[M08-HX] GaSe2 [P1, #1], uniaxial strain ε = +0.8% along [100]: theoretical band gap Eg = 4.0 eV
[BEEF-vdW] MgHg2SSe2 [P3m1]: theoretical band gap Eg = 0.0 eV
[DD-r²SCANH] B3BaCa3LiN6 [R-3m, #166]: theoretical band gap Eg = 4.7 eV
[r²SCAN0] AlAuSTe [I212121, #24]: theoretical band gap Eg = 2.0 eV
[optB88-vdW] PtRh3Y4 [P4/mmm, #123]: theoretical band gap Eg = 0.0 eV
[HSEsol] ReSTe [F-43m]: theoretical band gap Eg = 0.5 eV
[revPBE0] α-O5V2, sheared by +0.75% between the [010] and [001] axes: theoretical band gap Eg = 4.0 eV [observed: unstrained O5V2 (Pmmn): band gap = 2.1 eV]
[DFT-HSE06] Pt3S8Sn [C2/m, #12]: theoretical band gap Eg = 1.7 eV
[DFT-PBEsol] Fe9Ge [C2/m, #12], uniaxial strain ε = +2.4% along [001]: theoretical band gap Eg = 0.0 eV
[GW (G₀W₀@PBEsol)] C5H12N2S [P21/c, #14], P = 0.5 GPa: theoretical band gap Eg = 6.4 eV
[DFT-HSE06] Cu2Ga2O5Se2Sr3 [I4/mmm, #139], uniaxial strain ε = +0.5% along [100]: theoretical band gap Eg = 1.1 eV
[DFT-PBEsol] CoGe4Ni2 [R-3m, #166]: theoretical band gap Eg = 0.0 eV